DFT results

| Crystal | Symmetry | Method | Result |
|---|---|---|---|
| Sc5Ge2Bi2 | Cmce | DFT (r2SCAN) | average partial charge on scandium by Bader partitioning 1.48 e; average partial charge on germanium by Bader partitioning -2.05 e; average partial charge on bismuth by Bader partitioning -1.65 e |
| Mg-Zn-Sn compound Mg6ZnSn | Amm2 | DFT (r2SCAN) | average partial charge on zinc by Bader partitioning -2.01 e; average partial charge on tin by Bader partitioning -2.66 e |
| potassium barium scandium fluoride KBaScF6 | P-31c | DFT (r2SCAN) | average partial charge on potassium by Bader partitioning 0.89 e; average partial charge on barium by Bader partitioning 1.76 e; average partial charge on scandium by Bader partitioning 2.24 e; average partial charge on fluorine by Bader partitioning -0.82 e |
| Y-Sc-Hf-Rh compound YSc2HfRh4 | R-3m | DFT (r2SCAN) | average partial charge on yttrium by Bader partitioning 1.61 e; average partial charge on scandium by Bader partitioning 1.58 e; average partial charge on hafnium by Bader partitioning 1.64 e; average partial charge on rhodium by Bader partitioning -1.60 e |
| C11H8HgI3N3O | C2/m | r2SCAN+rVV10 | average partial charge on mercury by Bader partitioning 0.53 e; average partial charge on carbon by Bader partitioning 0.36 e; average partial charge on oxygen by Bader partitioning -1.21 e; average partial charge on nitrogen by Bader partitioning -1.31 e; average partial charge on hydrogen by Bader partitioning 0.14 e; average partial charge on iodine by Bader partitioning -0.15 e |
| lanthanum antimonide LaSb2 | P21/c | r2SCAN+rVV10 | average partial charge on lanthanum by Bader partitioning 1.53 e; average partial charge on antimony by Bader partitioning -0.76 e |
| Zr3GeP | Cmcm | DFT (r2SCAN) | average partial charge on zirconium by Bader partitioning 1.29 e; average partial charge on germanium by Bader partitioning -1.83 e; average partial charge on phosphorus by Bader partitioning -2.05 e |
| Ce2Hf2O5Se2 | I4/mmm | DFT (r2SCAN) | average partial charge on cerium by Bader partitioning 1.95 e; average partial charge on hafnium by Bader partitioning 2.67 e; average partial charge on oxygen by Bader partitioning -1.36 e; average partial charge on selenium by Bader partitioning -1.21 e |
| palladium bismuth telluride Pd8Bi3Te | Cm | DFT (r2SCAN) | average partial charge on palladium by Bader partitioning -0.24 e; average partial charge on bismuth by Bader partitioning 0.55 e; average partial charge on tellurium by Bader partitioning 0.24 e |
| Ge3Te2Se | P3m1 | r2SCAN+rVV10 | average partial charge on germanium by Bader partitioning 0.49 e; average partial charge on tellurium by Bader partitioning -0.40 e; average partial charge on selenium by Bader partitioning -0.67 e |
| rubidium lithium ruthenium fluoride Rb2LiRuF6 | Fm-3m | DFT (r2SCAN) | average partial charge on rubidium by Bader partitioning 0.91 e; average partial charge on lithium by Bader partitioning 0.93 e; average partial charge on ruthenium by Bader partitioning 1.77 e; average partial charge on fluorine by Bader partitioning -0.75 e |
| Ba-Ni-In compound BaNi2In2 | C2/m | DFT (r2SCAN) | average partial charge on barium by Bader partitioning 1.20 e; average partial charge on nickel by Bader partitioning -0.54 e; average partial charge on indium by Bader partitioning -0.06 e |
| Y-Mg-Rh compound Y2MgRh3 | P-3m1 | DFT (r2SCAN) | average partial charge on yttrium by Bader partitioning 1.60 e; average partial charge on magnesium by Bader partitioning 1.55 e; average partial charge on rhodium by Bader partitioning -1.59 e |
| Tm3Cu4Sn4 | Immm | DFT (r2SCAN) | average partial charge on thulium by Bader partitioning 1.56 e; average partial charge on copper by Bader partitioning -0.37 e; average partial charge on tin by Bader partitioning -0.80 e |
| Ba7Mn8V2O10F23 | Cmmm | r2SCAN+U | average partial charge on barium by Bader partitioning 1.73 e; average partial charge on manganese by Bader partitioning 1.74 e; average partial charge on vanadium by Bader partitioning 2.26 e; average partial charge on oxygen by Bader partitioning -1.13 e; average partial charge on fluorine by Bader partitioning -0.83 e |
| sodium indium sulfide NaInS2 | R-3m | DFT (r2SCAN) | average partial charge on sodium by Bader partitioning 0.86 e; average partial charge on indium by Bader partitioning 1.46 e; average partial charge on sulfur by Bader partitioning -1.16 e |
| ScCoNiIn | F-43m | DFT (r2SCAN) | average partial charge on scandium by Bader partitioning 1.50 e; average partial charge on cobalt by Bader partitioning -0.56 e; average partial charge on nickel by Bader partitioning -0.84 e; average partial charge on indium by Bader partitioning -0.10 e |
| VHSe | P21/m | r2SCAN+rVV10 | average partial charge on vanadium by Bader partitioning 1.20 e; average partial charge on hydrogen by Bader partitioning -0.55 e; average partial charge on selenium by Bader partitioning -0.65 e |
| AgTaO(SeO3)2 | Cmcm | r2SCAN+rVV10 | average partial charge on silver by Bader partitioning 0.75 e; average partial charge on tantalum by Bader partitioning 3.07 e; average partial charge on selenium by Bader partitioning 2.15 e; average partial charge on oxygen by Bader partitioning -1.16 e |
| gold scandium telluride AuScTe2 | P21/c | r2SCAN+rVV10 | average partial charge on gold by Bader partitioning -0.61 e; average partial charge on scandium by Bader partitioning 1.67 e; average partial charge on tellurium by Bader partitioning -0.53 e |
| Hg4GeS6 | Cc | r2SCAN+rVV10 | average partial charge on mercury by Bader partitioning 0.62 e; average partial charge on germanium by Bader partitioning 1.44 e; average partial charge on sulfur by Bader partitioning -0.65 e |
| cesium strontium copper iodide CsSrCuI4 | P21/m | r2SCAN+rVV10 | average partial charge on cesium by Bader partitioning 0.83 e; average partial charge on strontium by Bader partitioning 1.56 e; average partial charge on copper by Bader partitioning 0.34 e; average partial charge on iodine by Bader partitioning -0.68 e |
| Ta-W compound Ta9W | P21/m | DFT (r2SCAN) | average partial charge on tantalum by Bader partitioning 0.10 e; average partial charge on tungsten by Bader partitioning -0.89 e |
| La6GeAs2S3 | C2/m | r2SCAN+rVV10 | average partial charge on lanthanum by Bader partitioning 1.63 e; average partial charge on germanium by Bader partitioning -1.85 e; average partial charge on arsenic by Bader partitioning -1.74 e; average partial charge on sulfur by Bader partitioning -1.48 e |
| Mg-Cu-Ga compound MgCu5Ga7 | Imm2 | DFT (r2SCAN) | average partial charge on magnesium by Bader partitioning 1.62 e; average partial charge on copper by Bader partitioning -0.25 e; average partial charge on gallium by Bader partitioning -0.06 e |
| ordered Au3In1.5Al0.5 | P21/m | DFT (r2SCAN) | average partial charge on gold by Bader partitioning -0.71 e; average partial charge on indium by Bader partitioning 0.77 e; average partial charge on aluminum by Bader partitioning 1.93 e |
| bismuth zirconium oxide Bi6ZrO12 | R-3 | DFT (r2SCAN) | average partial charge on bismuth by Bader partitioning 2.02 e; average partial charge on zirconium by Bader partitioning 2.67 e; average partial charge on oxygen by Bader partitioning -1.23 e |
| Zr5Ir | C2/m | DFT (r2SCAN) | average partial charge on zirconium by Bader partitioning 0.46 e; average partial charge on iridium by Bader partitioning -2.28 e |
| strontium ruthenium oxide Sr4Ru4O11 | P1 | DFT (r2SCAN) | average partial charge on strontium by Bader partitioning 1.62 e; average partial charge on ruthenium by Bader partitioning 1.59 e; average partial charge on oxygen by Bader partitioning -1.16 e |
| thallium calcium chloride TlCaCl3 | Cmcm | r2SCAN+rVV10 | average partial charge on thallium by Bader partitioning 0.76 e; average partial charge on calcium by Bader partitioning 1.59 e; average partial charge on chlorine by Bader partitioning -0.78 e |
| Hf-Fe-Co compound Hf3FeCo8 | R3m | DFT (r2SCAN) | average partial charge on hafnium by Bader partitioning 1.48 e; average partial charge on iron by Bader partitioning 0.16 e; average partial charge on cobalt by Bader partitioning -0.57 e |
| La-Y-Al compound LaY2Al | P4/mmm | DFT (r2SCAN) | average partial charge on lanthanum by Bader partitioning -0.22 e; average partial charge on yttrium by Bader partitioning 0.97 e; average partial charge on aluminum by Bader partitioning -1.72 e |